DFT results

| formula | system | method | defect formation energy of the +2 charge state for E$_F$ at the valence band edge [eV] | defect formation energy of the +1 charge state for E$_F$ at the valence band edge [eV] | defect formation energy of the 0 charge state for E$_F$ at the valence band edge [eV] | defect formation energy of the -1 charge state for E$_F$ at the valence band edge [eV] | defect formation energy of the -2 charge state for E$_F$ at the valence band edge [eV] |
|---|---|---|---|---|---|---|---|
| aluminium arsenide | antisite As on the Al sublattice (As$_{Al}$), growth conditions most conducive to defect formation | r2SCAN with HSE06 band edges | -0.20 | 0.35 | 1.43 | 3.68 | 6.00 |